Calculated properties

crystal	system	functional	remark	result
a-SiO2 surface, OH coverage 4.1 nm⁻²	reaction O-H* + O-SiHMe2* → (O)2SiMe2* + H2 (later ligand exchange; following O-H* + SiH2Me2 → O-SiHMe2* + H2; the grafted Si is bonded to one O of the surface), surface supercell of 1.45 nm²	ωB97M-V//r²SCAN+rVV10 with a CCSD(T) cluster correction	r2SCAN+rVV10 missed its lab check on barriers; one patch of a glass that a learned potential made	activation barrier 1.87 eV; reverse barrier (from the adsorbed products) 2.56 eV
silicon (100) surface in the 2×1 reconstruction with one hydrogen atom at each end of every dimer	etch step (*Si)2(*SiH)Si• + HCl(g) → (*Si)2(*SiH)SiCl + H(g) (the dangling bond taking Cl from HCl), in-plane cell area of 1.18 nm²	rev-vdW-DF2//r²SCAN+rVV10	r2SCAN+rVV10 missed its lab check on barriers; semilocal DFT tends to lower or remove radicals' barriers	activation barrier (from the adsorbed state) 0.74 eV; transition-state energy (relative to the separated reactants) 0.49 eV; reverse barrier (from the adsorbed products) 0.11 eV; overall barrier (largest rise from any state to a later one, desorption included) 0.74 eV